Simulation summary

With PBEsol+DMFT, we obtain for RuRh$_2$Co$_2$ [P3m1] a maximum PM-phase persistent d-shell moment of 0.944 μB and a max. instantaneous d moment of 1.708 μB.

With HISS, we obtain for ZrTi$_2$VS$_8$ [P$\bar{1}$] a maximum local spin moment of 1.207 μB.

Calculations on a neutral cobalt-on-zirconium antisite in Zr$_2$Co$_2$Au [P4/mbm] (relative to the pure elements, supercell of 30 atoms) with DFT-HSE06 (remark: doubtful: it includes the strain energy of another functional's geometry) yield a formation energy of -5.46 eV.

Calculations on a (110) thin film of BaCd (roughly 9 angstroms thick) with DFT-HSE06 yield a work function of 2.51 eV.

With DFT-r2SCAN, we obtain for an arsenic substitutional on tellurium (site 1 of 4) in Sn$_3$Ge$_4$S$_3$Te$_4$ [Cm] (dopant: As, 25%) an a-axis length of 7.846 Å, a unit cell dimension b of 4.055 Å, a unit cell dimension c of 23.33 Å, an average bond length at the dopant site (6 nearest neighbors) of 2.915 Å and a change in average atomic volume of -4.471 %.

With DFT-HSE06, we obtain for Sc3InGaN5 [Imm2] a calculated smallest valence-to-conduction band gap at the same k-point of 2.233 eV.

With mBEEF, we obtain for the (010) surface of Ga$_3$NPAs [Imm2] (7.4 Å thick) an EA of 4.73 eV.

With DFT-PBEsol, we obtain for Al4Zr3O12 [R-3] a volume of 10.5 Å³/atom.

With DFT-r2SCAN, we obtain for the (100) surface of HfWS$_4$ [P2$_1$] (5.6 Å thick) (remark: doubtful: it includes the strain energy of another functional's geometry) a surface formation energy of 0.04 J/m^2.

Calculations on the (110) surface of ZrTi$_4$Co [P4/mmm] (8.4 Å thick) with DFT-r2SCAN (remark: doubtful) yield a surface formation energy of 1.82 J/m^2.

Calculations on the (110) surface of V$_8$Ru [I4/mmm] (6.3 Å thick) with DFT-PBEsol yield a work function of 4.89 eV.

Calculations on a neutral lanthanum-on-scandium antisite in LaScO$_3$ (lanthanum scandate) [P2$_1$/m] (supercell size: 30 atoms) with DFT-HSE06 yield a mean outward NN displacement Δr around the defect of 0.126 Å and a largest host-atom relaxation distance of 0.447 Å.

Calculations on a neutral Al-on-Sc antisite in ScAu4Zn2Al [R-3m] (32-atom cell) with AM05 yield a N(E) within ~0.4 eV of E$_F$ of 0.340 states/eV per atom.

With DFT-HSE06, we obtain for a neutral Sc-on-Sb antisite in Sc10Sb3As3 [P-62m] (32-atom cell) a N(E) within ~0.4 eV of E$_F$ of 0.642 states/eV per atom.

Calculations on the (001) surface of Sc$_2$Zr$_2$N$_3$ [C2/m] (16.3 Å thick) with DFT-r2SCAN yield a N(E) within ~0.2 eV of E$_F$ of 0.481 states/eV per atom.

With DFT-r2SCAN, we obtain for Sr$_8$RuIrO$_{12}$ [R$\bar{3}$] (remark: doubtful: the gap is so narrow that the bands may be crossed or inverted) a calculated VBM–CBM gap of 0.09 eV.

Calculations on CaLaAl2Si2 [P-3m1] with GAM (remark: doubtful: it relaxed to a cell whose proportions differ from the given one's by over 8%) yield a N(E) within ~0.4 eV of E$_F$ of 0.497 states/eV per atom.

With DFT-r2SCAN, we obtain for CrP$_4$ (chromium tetraphosphide) [C2/c] a N(E) within ~0.2 eV of E$_F$ of 0.133 states/eV per atom.

With DFT-PBEsol, we obtain for a neutral In-on-Al antisite in In3AlSb4 [Pm] (32-atom cell) a calculated HOMO-LUMO energy gap ΔE$_{HL}$ of 0.027 eV.

With DFT-r2SCAN, we obtain for copper aluminate spinel a cell spin magnetic moment of 8 μB and a maximum local spin moment of 0.672 μB.

With DFT-PBEsol, we obtain for a chlorine substitutional on oxygen (site 1 of 4) in CoP$_2$O$_7$ [C2] (1-in-21 replacement) a N(E) within ~0.4 eV of E$_F$ of 0.405 states/eV per atom, a DOS spin polarization near E$_F$ of -44.63 %, a cell spin magnetic moment of 13.92 μB and a maximum local spin moment of 3.065 μB.

Calculations on ordered Cs$_{0.75}$Rb$_{0.25}$AuO [Imm2] with MACE-MPA-0 (machine-learned potential) yield a Hill-averaged shear modulus G$_H$ of 8.99 GPa, a Young's modulus E in the Hill approximation of 23.88 GPa, a largest normal-mode wavenumber at the simulation cell's Brillouin-zone center of 486.3 cm⁻¹, an E$_{mix}$ (ref. RbAuO and CsAuO, both I4/mmm) of 4.559 meV atom⁻¹, a VRH Poisson's ratio of 0.329 and an aggregate compressional wave velocity V$_P$ of 2.300 km s⁻¹.

With DFT-HSE06, we obtain for Yb$_3$Ag$_2$HgGe$_3$ [Amm2] a calculated VBM–CBM gap of 0.00 eV.

With DFT-HSE06, we obtain for the (100) surface of MgHfBi [P4/nmm] (4.3 Å thick) a calculated VBM–CBM gap of 0.00 eV.

Calculations on the (110) surface of pyrite-type palladium pernitride (6.9 Å thick) with MACE-MPA-0 (machine-learned potential) (remark: doubtful: a label or description may not fit the structure that was computed) yield a surface formation energy of -1.31 J/m^2.

With rMS-RPBEl, we obtain for TiNbZn$_2$ [P4/mmm] a N(E) within ~0.4 eV of E$_F$ of 0.677 states/eV per atom.

With HISS, we obtain for FeIr$_3$ [Pm$\bar{3}$m] a N(E) within ~0.4 eV of E$_F$ of 0.560 states/eV per atom, a DOS spin polarization near E$_F$ of -12.63 % and a maximum local spin moment of 3.709 μB.

Calculations on rutile VO2 [P42/mnm] with DFT (LDA) yield a total magnetic moment per atom of 0.33 Bohr magnetons per atom.

Calculations on a (110) thin film of Mn$_2$FeGa (thickness of about 8 Å, with substitution of the outermost Ga by Sn) with DFT-r2SCAN yield a total magnetic moment per atom of 1.84 Bohr magnetons per atom.

With r²SCAN+SOC, we obtain for the (010) surface of Pt$_5$Al [Cmmm] (11.7 Å thick) (remark: doubtful) a N(E) within ~0.2 eV of E$_F$ of 0.772 states/eV per atom.

Calculations on zinc-blende beryllium polonide with DFT-PBEsol yield an E$_f$ of -0.02 eV atom⁻¹.

With DFT (LDA), we obtain for the (110) surface of Au2Ag7Ga2 [C2/m] (4.6 Å film) (remark: doubtful: it includes the strain energy of another functional's geometry) a surface formation energy of 1.30 J/m^2.